Calculated properties

Ti2IrAl5 in C222, #21 by TM → formation energy -0.5 eV per atom
CoCuW2P4 in P-3m1 by GGA-PBEsol → formation energy -0.4 eV per atom